DFT results

[rVV10] monoclinic In3Ga3SSe5 in Cm, monoclinic, biaxial ε∥ = +1.5%, (001) plane: strain energy per atom = 2.077 meV/atom, average in-plane normal stress (+ tensile, − compressive) = 0.768 GPa
[PBEsol] antifluorite Li2O, biaxial ε∥ = -4.5%, (110) plane: strain energy per atom = 23.70 meV/atom, average in-plane normal stress (+ tensile, − compressive) = -10.61 GPa
[PBEsol] tetragonal Pb4CdS3Se2 in I4mm, tetragonal, (110) in-plane biaxial strain of +2.25%, no out-of-plane cell relaxation: strain energy per atom = 10.99 meV/atom, average in-plane normal stress (+ tensile, − compressive) = 2.780 GPa
[rVV10] NbOClBr2 in C2, -2.4% uniaxial strain along [100]: strain energy per atom = 1.291 meV/atom, tension-positive uniaxial stress = -0.714 GPa
[rVV10] monoclinic vanadium sulfide V2S5 in P21/m, monoclinic, biaxial ε∥ = -0.5%, (001) plane: strain energy per atom = 0.308 meV/atom, average in-plane normal stress (+ tensile, − compressive) = -0.468 GPa
[LDA] orthorhombic lead oxide Pb3O4 in Pbam, orthorhombic, biaxial ε∥ = -1.5%, (100) plane: strain energy per atom = 4.157 meV/atom, average in-plane normal stress (+ tensile, − compressive) = -2.733 GPa
[rigid-ion Morse (force field)] tetragonal barium zirconium oxide BaZrO3 in I4/mcm, tetragonal, +1.5% shear, axes [110] and [001] (remark: doubtful): strain energy per atom = 0.859 meV/atom, shearing stress = 1.243 GPa
[SevenNet-0 (machine-learned potential)] orthorhombic In2Ga2AsSb3 in Pmm2, orthorhombic, biaxial ε∥ = -2%, (100) plane: strain energy per atom = 4.759 meV/atom, average in-plane normal stress (+ tensile, − compressive) = -1.208 GPa
[WC] beta-GaN, biaxial ε∥ = -2.4%, (001) plane: strain energy per atom = 11.71 meV/atom, average in-plane normal stress (+ tensile, − compressive) = -6.505 GPa
[EAM (force field)] Ag2Au in I4/mmm, +2% biaxial strain in the (001) plane: strain energy per atom = 3.562 meV/atom, average in-plane normal stress (+ tensile, − compressive) = 1.578 GPa
[PET-MAD-S 1.6+D3(BJ) (machine-learned potential)] orthorhombic GeAsSe in Pnna, orthorhombic, biaxial ε∥ = -3%, (001) plane: strain energy per atom = 13.88 meV/atom, average in-plane normal stress (+ tensile, − compressive) = -3.006 GPa
[Stillinger-Weber (force field)] rhombohedral Zn2SSe in R3m, rhombohedral, biaxial ε∥ = +1%, (0001) plane: strain energy per atom = 1.799 meV/atom, average in-plane normal stress (+ tensile, − compressive) = 1.326 GPa